Calculated properties

[PBEsol] In4GaAlP6 [Cm], +3% axial strain along [100] at fixed cross-section: me* = 0.07 m_e
[PBE] HfZrW4 [F-43m]: average DOS within approximately ±0.2 eV of the Fermi level = 0.427 states/eV per atom
[PBEsol] Pt2VSi [P2_1/m]: V-site bond length averaged over the 8 nearest neighbours = 2.658 angstrom
[PBEsol] PTaSi2 [R3m], at 8 GPa: calculated VBM–CBM gap = 0.0 eV
[PBEsol] CoMnNi [P3m1] (remark: doubtful): atomic volume = 10 A^3/atom
[LAK] Au3In2Sn [C2/m]: calculated VBM–CBM gap = 0.0 eV
[PBEsol] La2O3 [P6/mmm], started as P-62m: energy difference ΔE with respect to the P-3m1 phase = 248.3 meV atom⁻¹
[PBE+D3(BJ)] Ga2B2N3As [Pmm2]: formation energy per atom = -0.3 eV/atom
[PBE] MgInAlO4 [R3m], under an applied pressure of 3 GPa: static dielectric constant = 9
[AM05] HfSnS4 [Cm] (remark: doubtful: the gap is so narrow that the bands may be inverted): me* = 0.47 m_e
[PBE] Zr2NbN3 [I4/mmm], +1.5% uniaxial strain along [001]: average lateral strain = -0.231 %
[revTPSS] ordered ZnSe0.5Te0.5 [P2/m], fixed Mn2SeTe cell (remark: doubtful): average DOS within approximately ±0.4 eV of the Fermi level = 0.325 states/eV per atom